Computed values

## α-cristobalite SiO2(101) with 4.9 single silanols per nm², C atom (in C3H7O2V; bonded to H, O and 2 C) of the adsorbed product of the step O-VO(OiPr)2* + H → O-VO(OiPr)* + iPrOH (earlier: VO(OiPr)3 binds at O-H and loses OiPr as iPrOH), coverage 0.61 per nm²
PBEsol ΔSCF on r2SCAN+rVV10 geometries results
remark: its lab check passed, but had no case like this; the product may have lower forms
C 1s core-level binding energy (CLBE, from the surface's pre-adsorption vacuum level, aligned to one measured peak): 291.53 eV

## (0001) face of wurtzite-structure ZnO after hydroxylation, carrying 5.6 OH bridges per nm², C atom (in C2H7OSn; bonded to 3 H and Sn; one of 2 alike) of the adsorbed product of the step O-SnMe3* + H2O → O-SnMe2(OH)* + CH4 (earlier: SnMe4 binds at O-H and loses Me as CH4), coverage 0.92 per nm²
HSE06 ΔSCF on r2SCAN+rVV10 geometries results
remark: its lab check passed, but had no case like this; the slab has an unscreened polarization field; the slab's own field lowers the top's lines by roughly 0.2 eV against the substrate's; the product may have lower forms
C 1s core-level binding energy (CLBE, from the surface's pre-adsorption vacuum level, aligned to one measured peak): 288.06 eV

## hydroxylated α-Al2O3(0001) slab carrying 15.3 bridging OH groups per square nanometer of surface, C atom (in C4H10AlO4; bonded to 3 H and Al) of the adsorbed product of the step O-AlMe(OiPr)* + O3 → O-AlMe(OCMe2-OOOH)* (earlier: AlMe2(OiPr) monomer binds at O-H and loses Me as CH4), coverage 0.73 per nm²
HSE06 ΔSCF on r2SCAN+rVV10 geometries results
remark: its lab check passed, but had no case like this; the product may have lower forms
C 1s core-level binding energy (CLBE, from the surface's pre-adsorption vacuum level, aligned to one measured peak): 287.35 eV

## 4H-SiC(0001) with each outermost Si capped by one OH, C atom (in CHF2; bonded to H and 2 F, and to O of the surface) of reacted CF2 (turned into CHF2 (with H from the slab, on O)), coverage 1.02 per nm²
r2SCAN ΔSCF on r2SCAN+rVV10 geometries results
remark: an idealized termination; other products may be lower
C 1s core-level binding energy (CLBE, from the surface's pre-adsorption vacuum level, aligned to one measured peak): 295.78 eV
C 1s CLS relative to the substrate component: 8.13 eV
C 1s initial-state shift vs. the substrate line: 5.83 eV
C 1s core-level shift from the substrate line (final-state part only): 2.30 eV